{"formula": "aqueous-phase Si–H bond breaking induced by HF2⁻ in the Si(GeH3)2F–H cluster representing SiGe", "case": "3 additional explicit water molecules, 1 M etchant, associative mechanism", "xc": "ωB97M-V/SMD//B3LYP-D4", "remark": "this method missed its lab check; the change with temperature is unreliable; B3LYP-D4 and ωB97M-V disagree, so the saddle may be misplaced", "largest free energy barrier at 80 °C measured from the reactants or any preceding minimum [kJ mol⁻¹]": 69.6, "log10 of the reaction rate per bond in 1/s from the Eyring equation at 80 °C with 1 M etchant": 2.6}
{"formula": "breaking of the Ge-Si bond in a cluster model of SiGe, Ge(OH)2F-SiH3, on reaction with OH⁻ in the aqueous phase", "case": "3 additional explicit water molecules, 1 M etchant, associative mechanism", "xc": "ωB97M-V/SMD//B3LYP-D4", "remark": "this method missed its lab check; the change with temperature is unreliable; ωB97M-V's barriers for Ge and SiGe are far above those from measured etch rates", "largest free energy barrier at 80 °C measured from the reactants or any preceding minimum [kJ mol⁻¹]": 116.4, "log10 of the reaction rate per bond in 1/s from the Eyring equation at 80 °C with 1 M etchant": -4.3}
{"formula": "wet-etch step in which HF in water breaks the Si-O bond of the SiO2 cluster model Si(OH)3-OSi(OH)F2", "case": "3 additional explicit water molecules, 1 M etchant, associative mechanism", "xc": "ωB97M-V/SMD//B3LYP-D4", "remark": "this method missed its lab check; the change with temperature is unreliable", "largest free energy barrier at 80 °C measured from the reactants or any preceding minimum [kJ mol⁻¹]": 48.5, "log10 of the reaction rate per bond in 1/s from the Eyring equation at 80 °C with 1 M etchant": 5.7}
{"formula": "breaking of the Si-O bond in a cluster model of SiO2, Si(OH)3-OSi(OH)3, on reaction with HF2⁻ in the aqueous phase", "case": "2 additional explicit water molecules, 1 M etchant, associative mechanism", "xc": "ωB97M-V/SMD//B3LYP-D4", "remark": "this method missed its lab check; the change with temperature is unreliable", "largest free energy barrier at 80 °C measured from the reactants or any preceding minimum [kJ mol⁻¹]": 43.9, "log10 of the reaction rate per bond in 1/s from the Eyring equation at 80 °C with 1 M etchant": 6.4}
{"formula": "attack of aqueous HF on Si(SiH3)3–H (molecular model of Si) with Si–H bond rupture", "case": "3 additional explicit water molecules, 1 M etchant, direct pathway without adduct formation", "xc": "ωB97M-V/SMD//B3LYP-D4", "remark": "this method missed its lab check; the change with temperature is unreliable", "largest free energy barrier at 80 °C measured from the reactants or any preceding minimum [kJ mol⁻¹]": 115.8, "log10 of the reaction rate per bond in 1/s from the Eyring equation at 80 °C with 1 M etchant": -4.3}
{"formula": "wet-etch step in which HCl in water breaks the Si-Ge bond of the SiGe cluster model SiH2(GeH3)-GeH3", "case": "1 M pre-complexed etchant, +3 explicit H2O, direct reaction, no adduct formed", "xc": "ωB97M-V/SMD//B3LYP-D4", "remark": "this method missed its lab check; the change with temperature is unreliable; rough, as its top isn't a saddle; ωB97M-V's barriers for Ge and SiGe are far above those from measured etch rates", "largest free energy barrier at 80 °C measured from the reactants or any preceding minimum [kJ mol⁻¹]": 118.1, "log10(k_Eyring/s⁻¹) per bond at 80 °C with 1 mol/L pre-associated etchant": -4.6}
{"formula": "aqueous cleavage of the Ge-O bond of GeH(GeH3)2-OH (a cluster model of germanium) by H2O2 (keeping its O-O bond)", "case": "3 additional explicit water molecules, 1 M etchant, associative mechanism", "xc": "ωB97M-V/SMD//B3LYP-D4", "remark": "this method missed its lab check; the change with temperature is unreliable", "largest free energy barrier at 80 °C measured from the reactants or any preceding minimum [kJ mol⁻¹]": 111.4, "log10 of the reaction rate per bond in 1/s from the Eyring equation at 80 °C with 1 M etchant": -3.6}
{"formula": "aqueous OH⁻ etch step that breaks the Ga-N bond of [Ga(OH)3-NH2]⁻ (model cluster for GaN in caustic solution)", "case": "3 additional explicit water molecules, 1 M etchant, hydrolysis", "xc": "ωB97M-V/SMD//B3LYP-D4", "remark": "this method missed its lab check; the change with temperature is unreliable; continuum solvation is poor at so high a charge; the metal has fewer neighbors than in many solids, so may react far more easily than its film; the metal may hold too few waters; ωB97M-V's barriers on metals are below measured ones", "largest free energy barrier at 80 °C measured from the reactants or any preceding minimum [kJ mol⁻¹]": 25.2, "log10 of the reaction rate per bond in 1/s from the Eyring equation at 80 °C with 1 M etchant": 9.1}
{"formula": "cleavage of the Si–Si bond in the Si cluster model SiHF2-SiH3 by aqueous OH⁻", "case": "3 additional explicit water molecules, 1 M etchant, associative mechanism", "xc": "ωB97M-V/SMD//B3LYP-D4", "remark": "this method missed its lab check; the change with temperature is unreliable", "largest free energy barrier at 80 °C measured from the reactants or any preceding minimum [kJ mol⁻¹]": 46.1, "log10 of the reaction rate per bond in 1/s from the Eyring equation at 80 °C with 1 M etchant": 6.0}
{"formula": "rupture of the silicon–oxygen bond of the low-k organosilicate model compound Si(CH3)2(OH)-OH by the combined action of HF and H3O⁺ in an aqueous medium", "case": "1 M pre-complexed etchant, +3 explicit H2O, direct reaction, no adduct formed", "xc": "ωB97M-V/SMD//B3LYP-D4", "remark": "this method missed its lab check; the change with temperature is unreliable", "largest free energy barrier at 80 °C measured from the reactants or any preceding minimum [kJ mol⁻¹]": 67.3, "log10(k_Eyring/s⁻¹) per bond at 80 °C with 1 mol/L pre-associated etchant": 2.9}
{"formula": "aqueous-phase Si–Cl bond scission in SiCl3-Cl by water (aided by HF)", "case": "3 additional explicit water molecules, 1 M etchant, associative mechanism", "xc": "ωB97M-V/SMD//B3LYP-D4", "remark": "this method missed its lab check; the change with temperature is unreliable", "largest free energy barrier at 80 °C measured from the reactants or any preceding minimum [kJ mol⁻¹]": 64.1, "log10 of the reaction rate per bond in 1/s from the Eyring equation at 80 °C with 1 M etchant": 3.4}
{"formula": "Si(SiH3)2(OH)-SiH3 + HO2⁻ reaction in water (Si–Si bond oxidation, silicon cluster model)", "case": "explicit solvation by 4 extra waters, 1 molar etchant, oxidation in more than one elementary step", "xc": "ωB97M-V/SMD//B3LYP-D4", "remark": "this method missed its lab check; the change with temperature is unreliable", "largest free energy barrier at 80 °C measured from the reactants or any preceding minimum [kJ mol⁻¹]": 36.0, "log10 of the reaction rate per bond in 1/s from the Eyring equation at 80 °C with 1 M etchant": 7.5}
{"formula": "aqueous cleavage of the Si-O bond of Si(OSi(OH)3)(OH)2-OSi(OH)3 (a cluster model of SiO2) by F⁻", "case": "3 additional explicit water molecules, 1 M etchant, associative mechanism", "xc": "ωB97M-V/SMD//B3LYP-D4", "remark": "this method missed its lab check; the change with temperature is unreliable", "largest free energy barrier at 80 °C measured from the reactants or any preceding minimum [kJ mol⁻¹]": 56.4, "log10 of the reaction rate per bond in 1/s from the Eyring equation at 80 °C with 1 M etchant": 4.5}
{"formula": "aqueous hydrolysis of the silicon model compound SiH(OH)2-SiH3 at the Si-Si bond", "case": "+3 explicit H2O, pure H2O, direct, no adduct", "xc": "ωB97M-V/SMD//B3LYP-D4", "remark": "this method missed its lab check; the change with temperature is unreliable", "largest free energy barrier at 80 °C measured from the reactants or any preceding minimum [kJ mol⁻¹]": 103.5, "log10 of the Eyring rate constant per bond (s⁻¹) in pure water at 80 °C": -2.4, "largest free energy barrier at 160 °C measured from the reactants or any preceding minimum [kJ mol⁻¹]": 117.6, "log10 of the Eyring rate constant per bond (s⁻¹) in pure water at 160 °C": -1.2}
{"formula": "oxidation of the Ge-H bond in the SiGe cluster model Ge(SiH3)F2-H by aqueous peracetic acid", "case": "explicit solvation by 3 extra waters, 1 molar etchant, oxidation in more than one elementary step", "xc": "ωB97M-V/SMD//B3LYP-D4", "remark": "this method missed its lab check; the change with temperature is unreliable; probably too high, as this functional overestimates saddles with a long O-O bond; ωB97M-V's barriers for Ge and SiGe are far above those from measured etch rates", "largest free energy barrier at 80 °C measured from the reactants or any preceding minimum [kJ mol⁻¹]": 141.6, "log10 of the reaction rate per bond in 1/s from the Eyring equation at 80 °C with 1 M etchant": -8.1}
{"formula": "HF-induced Ge-H cleavage in Ge(GeH3)3-H (Ge cluster model, aqueous)", "case": "3 additional explicit water molecules, 1 M etchant, direct pathway without adduct formation", "xc": "ωB97M-V/SMD//B3LYP-D4", "remark": "this method missed its lab check; the change with temperature is unreliable; ωB97M-V's barriers for Ge and SiGe are far above those from measured etch rates", "largest free energy barrier at 80 °C measured from the reactants or any preceding minimum [kJ mol⁻¹]": 157.4, "log10 of the reaction rate per bond in 1/s from the Eyring equation at 80 °C with 1 M etchant": -10.4}
{"formula": "wet-etch step in which NH3 in water breaks the Si-O bond of the SiO2 cluster model Si(OSiH3)F2-OSiH3", "case": "3 additional explicit water molecules, 1 M etchant, associative mechanism", "xc": "ωB97M-V/SMD//B3LYP-D4", "remark": "this method missed its lab check; the change with temperature is unreliable", "Gibbs free energy barrier at 80 °C (largest rise from the reactants or any preceding minimum, including off-path minima) [kJ mol⁻¹]": 67.9, "log10 of the reaction rate per bond in 1/s from the Eyring equation at 80 °C with 1 M etchant": 2.8}
{"formula": "splitting of the Si–Si bond of the SiGeSn model cluster Si(SiH3)(SnH3)(OH)-SiH3 in water with OH⁻ as the etching species", "case": "3 additional explicit water molecules, 1 M etchant, associative mechanism", "xc": "ωB97M-V/SMD//B3LYP-D4", "remark": "this method missed its lab check; the change with temperature is unreliable", "largest free energy barrier at 80 °C measured from the reactants or any preceding minimum [kJ mol⁻¹]": 51.0, "log10 of the reaction rate per bond in 1/s from the Eyring equation at 80 °C with 1 M etchant": 5.3}
{"formula": "oxidative reaction of H2O2 with the Si–H bond of Si(SiH3)(SnH3)(OH)–H (a molecular model of SiGeSn) in aqueous medium", "case": "+3 explicit H2O, 1 M etchant, 1-step oxidation", "xc": "ωB97M-V/SMD//B3LYP-D4", "remark": "this method missed its lab check; the change with temperature is unreliable; B3LYP-D4 and ωB97M-V disagree, so the saddle may be misplaced; a lower path may exist; probably too high, as this functional overestimates saddles with a long O-O bond", "largest free energy barrier at 80 °C measured from the reactants or any preceding minimum [kJ mol⁻¹]": 172.4, "log10 of the reaction rate per bond in 1/s from the Eyring equation at 80 °C with 1 M etchant": -12.6}
{"formula": "Cl⁻-induced cleavage of the Ge–O bond in a Ge(OH)3-OSiH3 cluster representing the oxide of SiGe in water", "case": "3 additional explicit water molecules, 1 M etchant, associative mechanism", "xc": "ωB97M-V/SMD//B3LYP-D4", "remark": "this method missed its lab check; the change with temperature is unreliable", "largest free energy barrier at 80 °C measured from the reactants or any preceding minimum [kJ mol⁻¹]": 91.3, "log10 of the reaction rate per bond in 1/s from the Eyring equation at 80 °C with 1 M etchant": -0.6}
{"formula": "the aqueous cleavage of the Sc-N bond of Sc(OH)2(H2O)-NHSc(OH)2(H2O) (a cluster model of ScN) by F⁻", "case": "3 further explicit waters, etchant at 1 mol/L, a path on which the metal first binds the new group", "xc": "ωB97M-V/SMD//B3LYP-D4", "remark": "this method missed its lab check; the change with temperature is unreliable; the metal has fewer neighbors than in many solids, so may react far more easily than its film; the metal may hold too few waters; ωB97M-V's barriers on metals are below measured ones; forms with a further bridge, which can be much lower, were left out", "largest free energy barrier at 80 °C measured from the reactants or any preceding minimum [kJ mol⁻¹]": 47.9, "log10 of the reaction rate per bond in 1/s from the Eyring equation at 80 °C with 1 M etchant": 5.8}
{"formula": "the aqueous oxidation of the Si-Si bond of SiF-Si across the dimer of a nine-atom cage cut from Si(100) and capped with H (a cluster model of silicon) by HO2⁻", "case": "3 further explicit waters, etchant at 1 mol/L, multistep oxidation", "xc": "ωB97M-V/SMD//B3LYP-D4", "remark": "this method missed its lab check; the change with temperature is unreliable", "Gibbs free energy barrier at 80 °C (largest rise from the reactants or any preceding minimum, including off-path minima) [kJ mol⁻¹]": 53.7, "log10 of the reaction rate per bond in 1/s from the Eyring equation at 80 °C with 1 M etchant": 4.9}
{"formula": "aqueous cleavage of the Si-O bond of Si(OH)2-O in the ring Si(OH)2O(Si(OH)2O) (a cluster model of strained SiO2) by acid hydrolysis with H3O⁺", "case": "3 additional explicit water molecules, 1 M etchant, associative mechanism", "xc": "ωB97M-V/SMD//B3LYP-D4", "remark": "this method missed its lab check; the change with temperature is unreliable; the vibrations don't confirm a saddle; probably too high, as the hydronium must stay beside the bond", "largest free energy barrier at 80 °C measured from the reactants or any preceding minimum [kJ mol⁻¹]": 55.7, "log10 of the reaction rate per bond in 1/s from the Eyring equation at 80 °C with 1 M etchant": 4.6, "largest free energy barrier at 160 °C measured from the reactants or any preceding minimum [kJ mol⁻¹]": 71.3, "log10 of the reaction rate per bond in 1/s from the Eyring equation at 160 °C with 1 M etchant": 4.4}
{"formula": "Zr–O hydrolysis (cluster: Zr(OH)3-OZr(OH)3, model for: ZrO2, reagent and solvent: water)", "case": "extra explicit H2O: 3, medium: pure water, reaction: hydrolysis", "xc": "ωB97M-V/SMD//B3LYP-D4", "remark": "this method missed its lab check; the change with temperature is unreliable; the metal has fewer neighbors than in many solids, so may react far more easily than its film; the metal may hold too few waters; ωB97M-V's barriers on metals are below measured ones; forms with a further bridge, which can be much lower, were left out", "largest free energy barrier at 80 °C measured from the reactants or any preceding minimum [kJ mol⁻¹]": 55.8, "log10 of the Eyring rate constant per bond (s⁻¹) in pure water at 80 °C": 4.6, "largest free energy barrier at 160 °C measured from the reactants or any preceding minimum [kJ mol⁻¹]": 58.1, "log10 of the Eyring rate constant per bond (s⁻¹) in pure water at 160 °C": 6.0}